Calculated properties

Calculations on Ba2AuIn3Sn4 [P-4m2] with r²SCAN yield an EFG tensor eigenvalue V_zz for Au of -5.28 ×10²¹ V/m² and a gold electric field gradient (EFG) asymmetry parameter of 0.00.
Calculations on a sulfur-for-nitrogen substitution (S_N) in beta-Ge3N4 (Wyckoff position 6h (0.33, 0.3, 0.25)) with r²SCAN with HSE06 band edges (remark: further charges may be stable) yield a classical activation energy for non-radiative capture of a hole by the defect with charge 0 of 0.48 eV and an emission peak energy for radiative hole capture in charge state 0 of 1.82 eV.